## La2Mg3Ba [P4/mmm], neutral V_{La}, 24-atom cell, from the pure elements
MACE-MPA-0 (machine-learned potential) results
defect formation energy: 1.59 eV

## Hf4O [R-3], neutral N_{i}, 30-atom cell, O-rich
DFT-r2SCAN results
remark: doubtful
defect formation energy: -3.99 eV

## La2Mg6Si3 [P31m], neutral V_{Si}, 66-atom cell, from the pure elements
DFT-PBEsol results
defect formation energy: 1.78 eV

## Sr2CdO3 [Immm], neutral Cd-on-Sr antisite, 30-atom cell, from the pure elements
SevenNet-0 (machine-learned potential) results
defect formation energy: 3.50 eV

## Ir5Ru [Cmmm], neutral V_{Ir} (site 1 of 3), 36-atom cell, Ru-rich
SevenNet-0 (machine-learned potential) results
defect formation energy: 1.60 eV

## Ga5Al2P7 [Cm], neutral P-on-Al antisite (site 1 of 2), 42-atom cell, from the pure elements
DFT-PBEsol results
defect formation energy: 2.99 eV

## GaIn5P3As3 [Pmm2], neutral Ga_{i}, 24-atom cell, from the pure elements
DFT-r2SCAN results
remark: doubtful
defect formation energy: 2.70 eV

## PtIr5Hf2 [Pbam], neutral V_{Ir} (site 3 of 3), 32-atom cell, from the pure elements
DFT-HSE06 results
remark: doubtful: it includes the strain energy of another functional's geometry
defect formation energy: 3.61 eV

## Zn2Cd5S6Se [R3m], neutral Se_{i}, 42-atom cell, from the pure elements
DFT-PBEsol results
defect formation energy: 1.89 eV

## SrGe2O5 [P-1], neutral V_{Sr}, 48-atom cell, from the pure elements
DFT-HSE06 results
remark: doubtful: it includes the strain energy of another functional's geometry
defect formation energy: 10.47 eV

## Sn2Au3Ca2 [C2/m], neutral Ca_{Au} (3-fold site), 42-atom cell, from the pure elements
DFT-r2SCAN results
defect formation energy: 0.87 eV

## Bi2GaZr3Hf3 [P-62m], neutral V_{Bi}, 27-atom cell, from the pure elements
DFT-PBEsol results
defect formation energy: 3.89 eV